Computed values

r2SCAN+rVV10 run on (101)-oriented surface of orthorhombic Pca21 ZrO₂, polar axis c, bare, lowest termination found, mean of both sides, with O²⁻ added on the polarization's positive face and O²⁻ taken off on its negative one (remark: not checked against measurements) finished: surface energy = 1.96 J/m²
r2SCAN+rVV10 run on (101)-oriented surface of orthorhombic Pca21 Hf₀.₅Zr₀.₅O₂, polar axis c, with water at a chemical potential of -1.5 eV from a free molecule's energy at 0 K, lowest termination found, mean of both sides, with H⁺ taken off on the polarization's positive face and H⁺ added on its negative one (remark: this method missed its lab check) finished: surface energy = 1.66 J/m²
r2SCAN+rVV10 run on exposed (101) plane of monoclinic HfO₂ (P21/c), bare, lowest termination found (remark: not checked against measurements) finished: surface energy = 2.13 J/m²